- a-InGaZnO4 (cooling rate 270 K/ps), O atom (bonded to 3 In and 1 Zn at 2.05 to 2.34 Å), defect-free, melt-quenched sample 7: r2SCAN with semicore states (remark: such values missed their lab check; a learned potential made the glass) NQCC C_Q for ¹⁷O 2.12 MHz
- Si–N bond cleavage in Si(NH2)2F-NH2 (silicon nitride cluster model) via acid hydrolysis with aqueous H3O⁺, second alternative to the lowest reaction path found, via an associative mechanism, 3 extra explicit waters, c(etchant) = 1 mol/L: PBE0-D3(BJ)/SMD//B3LYP-D4 (remark: this method missed its lab check; ωB97M-V's Si-N barriers are far below those from measured etch rates) Gibbs free energy barrier at 25 °C (largest rise from the reactants or any preceding minimum) 51.8 kJ mol⁻¹